Simulation summary

FeGe3Se2Te2 (Cm); DFT-HSE06 (remark: not the ground state; doubtful: it relaxed to a cell whose proportions differ from the given one's by over 8%); computed energy gap: 0.81 eV
Hf3NbCN3 (P4/mmm); DFT-r2SCAN; V/N: 11.6 Å³/atom